{"formula": "a-InGaZnO4 cooled at a rate of 3 × 10¹² K/s", "case": "Zn atom (bonded to 5 O; 3.26 Å from the defect) at interstitial H (charge -1; as a hydroxyl; nearest metals In at 2.5 Å, In at 2.5 Å, In at 2.7 Å, Zn at 2.8 Å and Zn at 2.8 Å)", "xc": "DFT-r2SCAN", "remark": "not checked against measurements; a learned potential made the glass; it may ionize in a larger cell; metals trap two of the electrons, and in HSE06 such forms are almost never as stable as charge +1; includes a lasting rearrangement of the glass; without the cell's charged background, about 0.2 eV higher per unit of positive charge; with the core hole its sign may differ", "initial-state Zn 1s binding-energy shift (relative to its element's mean in the defect-free film) [eV]": -0.20, "initial-state Zn 1s binding-energy shift (relative to the same atom without the defect) [eV]": -0.19}
{"formula": "indium zinc oxide (amorphous, 1 In per 3 Zn)", "case": "Zn atom (bonded to 4 O; 3.88 Å from the defect) at an O vacancy (charge +2; the missing O was bonded to 3 In and 1 Zn; nearest metals In at 2.0 Å, In at 2.2 Å, In at 2.6 Å, Zn at 2.8 Å and Zn at 2.9 Å)", "xc": "DFT-r2SCAN", "remark": "not checked against measurements; a learned potential made the glass; includes a lasting rearrangement of the glass; without the cell's charged background, about 0.2 eV higher per unit of positive charge; with the core hole its sign may differ", "initial-state Zn 1s binding-energy shift (relative to its element's mean in the defect-free film) [eV]": -0.02, "initial-state Zn 1s binding-energy shift (relative to the same atom without the defect) [eV]": -0.11}
{"formula": "amorphous indium gallium zinc oxide with an atomic ratio of In:Ga:Zn = 5:1:6", "case": "Zn atom (bonded to 4 O; 3.75 Å from the defect) at an O vacancy holding one H (charge +1; as H on metal; the missing O was bonded to 1 In, 1 Ga and 2 Zn; nearest metals Zn at 1.9 Å, In at 2.0 Å, Ga at 2.9 Å, Zn at 3.5 Å and Zn at 3.6 Å)", "xc": "DFT-r2SCAN", "remark": "not checked against measurements; a learned potential made the glass; includes a lasting rearrangement of the glass; without the cell's charged background, about 0.2 eV higher per unit of positive charge; with the core hole its sign may differ", "initial-state Zn 1s binding-energy shift (relative to its element's mean in the defect-free film) [eV]": -0.02, "initial-state Zn 1s binding-energy shift (relative to the same atom without the defect) [eV]": 0.22}